{"compound": "CaHfO3/CaSnO3 on GdScO3(001)", "method": "a dielectric-dependent hybrid + SOC", "Ev(CaHfO3) - Ev(CaSnO3) [eV]": 0.374, "computed Eg(CaHfO3) [eV]": 6.71, "computed Eg(CaSnO3) [eV]": 4.95}
{"compound": "interface of AlP0.5625Sb0.4375 with MgS0.625Te0.375 on InP(110)", "method": "HSE06 + SOC", "Ev(AlP0.5625Sb0.4375) - Ev(MgS0.625Te0.375) [eV]": 1.16, "computed Eg(AlP0.5625Sb0.4375) [eV]": 1.39, "computed Eg(MgS0.625Te0.375) [eV]": 2.82}
{"compound": "interface of β-AlGaO3 with β-Al0.5Ga1.5O3 on β-Ga2O3(001)", "method": "a dielectric-dependent hybrid + SOC", "remark": "this method failed a lab check: barrier for holes", "Ev(β-AlGaO3) - Ev(β-Al0.5Ga1.5O3) [eV]": -0.159}
{"compound": "interface of MgS0.4375Te0.5625 with AlP0.0625Sb0.9375 on InAs(110)", "method": "HSE06 + SOC", "Ev(MgS0.4375Te0.5625) - Ev(AlP0.0625Sb0.9375) [eV]": -1.50, "computed Eg(MgS0.4375Te0.5625) [eV]": 2.82, "computed Eg(AlP0.0625Sb0.9375) [eV]": 1.42}
{"compound": "interface of β-Ga2O3 with β-Al1.25In0.25Ga0.5O3 on β-Ga2O3(010)", "method": "a dielectric-dependent hybrid + SOC", "remark": "this method failed a lab check: barrier for holes", "Ev(β-Ga2O3) - Ev(β-Al1.25In0.25Ga0.5O3) [eV]": 0.127}
{"compound": "interface of K0.5Na0.5NbO3 with SrSnO3 on NdScO3(001)", "method": "a dielectric-dependent hybrid + SOC", "Ev(K0.5Na0.5NbO3) - Ev(SrSnO3) [eV]": 0.726, "computed Eg(K0.5Na0.5NbO3) [eV]": 2.92, "computed Eg(SrSnO3) [eV]": 4.41}
{"compound": "Zn0.5625Mg0.4375S0.6875Se0.3125/Ge0.875Sn0.125 on In0.5Al0.5P(110)", "method": "HSE06 + SOC", "Ev(Zn0.5625Mg0.4375S0.6875Se0.3125) - Ev(Ge0.875Sn0.125) [eV]": -2.53, "computed Eg(Zn0.5625Mg0.4375S0.6875Se0.3125) [eV]": 3.13, "computed Eg(Ge0.875Sn0.125) [eV]": 0.320}
{"compound": "interface of GaN with AlN on AlN(0001)", "method": "HSE06 + SOC", "remark": "this method failed a lab check: barrier for holes", "Ev(GaN) - Ev(AlN) [eV]": 0.894, "experimental value": "the interface of AlN with GaN: valence band offset = 0.6 eV (GaN's edge is the higher, film, GaN/AlN order, SiC or Al2O3 substrate, XPS)"}
{"compound": "interface of Mg0.125Zn0.875O with Cd0.25Zn0.75O on Mg0.125Zn0.875O(10−10)", "method": "HSE06 + SOC", "remark": "this method failed a lab check: barrier for holes", "Ev(Mg0.125Zn0.875O) - Ev(Cd0.25Zn0.75O) [eV]": -0.165}
{"compound": "interface of In0.0625Ga0.9375N with In0.1875Ga0.8125N on ZnO(0001)", "method": "HSE06 + SOC", "remark": "this method failed a lab check: barrier for holes", "Ev(In0.0625Ga0.9375N) - Ev(In0.1875Ga0.8125N) [eV]": -0.189}
{"compound": "interface of SrZrO3 with PbZr0.75Ti0.25O3 on SrZrO3(001)", "method": "a dielectric-dependent hybrid + SOC", "Ev(SrZrO3) - Ev(PbZr0.75Ti0.25O3) [eV]": -1.34, "computed Eg(SrZrO3) [eV]": 5.93, "computed Eg(PbZr0.75Ti0.25O3) [eV]": 3.23}
{"compound": "K0.5Na0.5Ta0.25Nb0.75O3/LaAl0.5Sc0.5O3 on BaTiO3(001)", "method": "a dielectric-dependent hybrid + SOC", "Ev(K0.5Na0.5Ta0.25Nb0.75O3) - Ev(LaAl0.5Sc0.5O3) [eV]": 0.106, "computed Eg(K0.5Na0.5Ta0.25Nb0.75O3) [eV]": 3.08, "computed Eg(LaAl0.5Sc0.5O3) [eV]": 6.23}